First-principles data

- Mg4RhAu [Cmmm]: GGA-PBEsol energy of formation -0.38 eV per atom
- Al2B2P3N [P3m1]: PET-OMAD-S (machine-learned potential) energy of formation -0.50 eV per atom
- NbBSe [R-3m]: MACE-MPA-0 (machine-learned potential) (remark: doubtful: it includes the strain energy of another functional's geometry) energy of formation -0.87 eV per atom
- TaVPt8 [Cmmm]: r²SCAN energy of formation -0.37 eV per atom
- Mn2Fe2PtNi3 [C2/m]: GGA-PBEsol energy of formation -0.08 eV per atom
- PdGa2F5 [P4/mmm]: OFR2 (remark: doubtful: it includes the strain energy of another functional's geometry) energy of formation -1.30 eV per atom
- In3N2As [I4/mmm]: r²SCAN energy of formation 0.32 eV per atom
- FeAg2CuO4 [P2/m]: GGA-PBEsol energy of formation -0.72 eV per atom
- CaMg5ZnCu [C2/m]: BEEF-vdW (remark: doubtful: it includes the strain energy of another functional's geometry) energy of formation -0.09 eV per atom
- Zn2SnTe3 [P-3m1]: GGA-PBEsol energy of formation -0.21 eV per atom
- yttrium digermanate (Y2Ge2O7) [C2/c]: DFT-LDA (remark: doubtful: it includes the strain energy of another functional's geometry) energy of formation -2.97 eV per atom
- MnPdCo3Ni3 [Amm2]: GGA-PBEsol energy of formation 0.06 eV per atom
- SbAl4PAs4 [R3m]: GGA-PBEsol energy of formation -0.24 eV per atom
- Cu2Ge2SSe3 [Cmmm]: vdW-DF-cx (remark: doubtful: it includes the strain energy of another functional's geometry) energy of formation -0.15 eV per atom
- AuMnS2 [C2/c]: MACE-MPA-0 (machine-learned potential) energy of formation -0.38 eV per atom
- MgScHf [I4mm]: WC energy of formation -0.01 eV per atom